Formula; Space group; System; Theory; Remark; Result
BaAuAgSnGe; C2; -; HISS+SOC; -; density of electronic states g(E) within roughly 0.4 eV on either side of the Fermi level 0.315 states/eV per atom
Ag1 In2 La1 Mg3; P-4m2, #115; -; HSE; -; "density of electronic states g(E) within roughly 0.4 eV on either side of the Fermi level 0.378 states/eV per atom; GH 33.22 GPa; E_Hill 81.19 GPa; max. Γ phonon freq. (computed cell) 229.2 cm⁻¹; ΔE_mix vs. P4/mmm LaAgIn5 and P4/mmm LaAgMg5 -97.78 meV/atom; Hill-averaged Poisson ratio 0.222"
MnIn; Pm-3m; -; WC; not the ground state; "density of electronic states g(E) within roughly 0.4 eV on either side of the Fermi level 1.161 states/eV per atom; maximum site-projected spin moment 3.174 μ_B"
CdO; Fm-3m; -; optB86b-vdW+U; -; density of electronic states g(E) within roughly 0.4 eV on either side of the Fermi level 0.282 states/eV per atom
Fr1 Rb1 S4; C2/m, #12; -; SG4; -; density of electronic states g(E) within roughly 0.4 eV on either side of the Fermi level 0.526 states/eV per atom
B3 C1 Pd8; P422, #89; -; DFT-LDA; -; density of electronic states g(E) within roughly 0.4 eV on either side of the Fermi level 0.385 states/eV per atom
CoGe2 (cobalt digermanide); Cmce, #64; (100) in-plane biaxial strain of -1.5%; DFT-LDA; -; "density of electronic states g(E) within roughly 0.4 eV on either side of the Fermi level 0.435 states/eV per atom; strain energy 5.798 meV/atom; mean in-plane stress (negative in compression) -4.687 GPa"
Mg2 Ni1; C2/m, #12; -; OFR2; -; density of electronic states g(E) within roughly 0.4 eV on either side of the Fermi level 0.486 states/eV per atom